{"compound": "In4SeS3", "system": "free-standing 2D crystal", "method": "PET-OMAD-S (machine-learned potential)", "remark": "doubtful: the cell and its end members may not have kept one structure", "mixing enthalpy ΔH_mix with respect to InSe and InS in the same 2D structure [meV/atom]": 2.557}
{"compound": "In4Se3S", "system": "sheet", "method": "DFT-LDA", "remark": "doubtful: it includes the strain energy of another functional's geometry", "mixing enthalpy ΔH_mix with respect to InSe and InS in the same 2D structure [meV/atom]": 2.512}